{"formula": "Co diffusion along the Σ5 (310)[001] symmetric tilt grain boundary in fcc Ir", "xc": "r2SCAN", "remark": "this method missed its lab check", "migration energy of the Co interstitial or interstitialcy along [001] [eV]": 1.42, "migration energy of the Co interstitial or interstitialcy along [1-30] [eV]": 1.72}
{"formula": "Co diffusion along the coincidence interface of Cu(111) with N-terminated wurtzite AlN(000-1)", "case": "matched at 13:9 surface cells, rotated by 13.9°, AlN strained by -2.2% and -2.2%", "xc": "PBEsol", "remark": "the same calculation in r2SCAN missed its lab check; an idealized interface; may depend on the cell's width; the cell's two interfaces act on each other across the thin layer", "migration energy of the Co interstitial or interstitialcy along [-101] [eV]": 0.83, "migration energy of the Co interstitial or interstitialcy along [1-21] [eV]": 0.83}